Crystal; Symmetry; System; Method; Remark; Formation energy [eV per atom]; measured
CsCl-type AlRu; -; -; PW91; -; -0.66; formation enthalpy = -120 kJ/mol
InGa2AlO6; R3; -; r2SCAN; doubtful: it includes the strain energy of another functional's geometry; -2.26; -
Cs2AuGaI6 (cesium gold gallium iodide); P4/mmm; -; MACE-MPA-0 (machine-learned potential); -; -0.92; -
Pt4S2Se3Te3; P3m1; -; MACE-MPA-0 (machine-learned potential); doubtful: it includes the strain energy of another functional's geometry; -0.33; -
palladium diphosphide; C2/c; -; r2SCAN; doubtful: it includes the strain energy of another functional's geometry; -0.50; -
CuMnV2Se7 (copper manganese vanadium selenide); C2; -; PBEsol; -; -0.29; -
ordered Zr0.5Hf0.5S2; P-4m2; -; PW91; -; -1.35; -
zirconium pentatelluride; -; 2D sheet; SevenNet-l3i5 (machine-learned potential); -; -0.52; -
C3Ge3Si5Zr; P3m1; -; PBE; -; 0.24; -
GeMg2O6Ti; R3; -; PBE; -; -2.53; -
GeHf2O6; P-3m1; -; PBEsol; -; -2.68; -
ordered GaP0.5Sb0.5; R3m; -; r²SCAN+D3(BJ); doubtful: it includes the strain energy of another functional's geometry; -0.27; -